First-principles data

| compound | symmetry | case | method | remark | result |
|---|---|---|---|---|---|
| CoAl intermetallic | P2₁3 | fixed PtAl cell | DFT (PBEsol) | - | mean distance to the nearest neighbour 2.488 Å; mean distance from the Co site to its 7 nearest neighbours 2.612 Å |
| ordered Hg₀.₅Cd₀.₅Se₀.₅Te₀.₅ | Pmm2 | fixed HgZnSeTe cell | DFT (PBEsol) | - | mean distance to the nearest neighbour 2.604 Å; mean distance from the Cd site to its 4 nearest neighbours 2.630 Å |
| InCu intermetallic | P4/nmm | fixed TiCu cell | DFT (PBEsol) | - | mean distance to the nearest neighbour 2.493 Å; mean distance from the In site to its 14 nearest neighbours 2.860 Å |
| rock-salt ZrC | Fm-3m | +2.25% shear strain between [110] and [001] | DFT (PBEsol) | - | mean distance to the nearest neighbour 2.335 Å; shortest distance from Zr to its first shell of neighbours 2.335 Å; longest distance from Zr to its first shell of neighbours 2.335 Å |
| perovskite MgCNi₃ | - | +2% biaxial strain in (001), no Poisson relaxation | DFT (PBEsol) | - | mean distance to the nearest neighbour 2.063 Å; shortest distance from C to its first shell of neighbours 1.886 Å; longest distance from C to its first shell of neighbours 1.924 Å |
| ZnO | F-43m | +2.25% biaxial strain in the (001) plane, other dimensions held | DFT (PBEsol) | - | mean distance to the nearest neighbour 2.000 Å; shortest distance from Zn to its first shell of neighbours 2.000 Å; longest distance from Zn to its first shell of neighbours 2.000 Å |
| rubidium antimonide Rb₃Sb | P6₃/mmc | fixed K₃Sb cell | DFT (PBEsol) | - | mean distance to the nearest neighbour 3.512 Å; mean distance from the Rb site to its first shell of neighbours 3.819 Å |
| SbBN2 | P-4m2 | on the lattice of AlBN2 | DFT (PBEsol) | - | mean distance to the nearest neighbour 1.643 Å; mean distance from the Sb site to its 4 nearest neighbours 2.045 Å |
| gallium aluminum nitride Ga₂AlN₃ | P3m1 | +2% biaxial strain in (0001), no Poisson relaxation | DFT (PBEsol) | - | mean distance to the nearest neighbour 1.939 Å; shortest distance from Al to its first shell of neighbours 1.901 Å; longest distance from Al to its first shell of neighbours 1.945 Å |
| SnIn₂ intermetallic | Fm3̄m | fixed AuIn₂ cell | DFT (PBEsol) | - | mean distance to the nearest neighbour 2.834 Å; mean distance from the Sn site to its 8 nearest neighbours 2.834 Å |
| alpha-Sn | Fd3̄m | uniaxial [111] strain of +2%, laterally clamped | DFT (PBEsol) | - | mean distance to the nearest neighbour 2.848 Å; shortest distance from Sn to its first shell of neighbours 2.848 Å; longest distance from Sn to its first shell of neighbours 2.861 Å |
| VTaN2 | Imm2 | on the lattice of VWN2 | DFT (PBEsol) | - | mean distance to the nearest neighbour 2.094 Å; mean distance from the Ta site to its 6 nearest neighbours 2.119 Å |
| strontium bromide SrBr₂ | Fm3̄m | fixed SrCl₂ cell | DFT (PBEsol) | - | mean distance to the nearest neighbour 2.994 Å; mean distance from the Br site to its 4 nearest neighbours 2.994 Å |
| alpha-quartz GeO2 | P3221 | - | DFT (PBEsol) | doubtful | mean distance to the nearest neighbour 1.752 Å |
| gallium aluminum nitride GaAl₂N₃ | I4/mmm | uniaxial [100] strain of +3%, laterally clamped | DFT (PBEsol) | - | mean distance to the nearest neighbour 2.036 Å; shortest distance from Ga to its first shell of neighbours 2.086 Å; longest distance from Ga to its first shell of neighbours 2.091 Å |
| TaZr2C2N | P3m1 | on the lattice of HfZr2C2N | DFT (PBEsol) | - | mean distance to the nearest neighbour 2.271 Å; mean distance from the Ta site to its 6 nearest neighbours 2.250 Å |